r2SCAN+rVV10 predicts that the band of the bend of OH bonded to Hf and Si (mixed with the Si-O stretch of OH bonded to Si; bend of OH bonded to Si; the higher in wavenumber of 2 such; 2 modes per cell) at the reacting site before the step Hf-O-H* + HfCl4 → Hf-O-HfCl3* + HCl (earlier: HfCl4 binds at O-H and loses Cl as HCl, then H2O replaces the grafted group's Cl with OH, releasing HCl (three times)) on α-cristobalite SiO2(101) with 4.9 single silanols per nm² (1.6 nm² cell) (remark: not checked against measurements) has an IR band intensity per simulation cell (electric field along the surface normal) of 34 km/mol.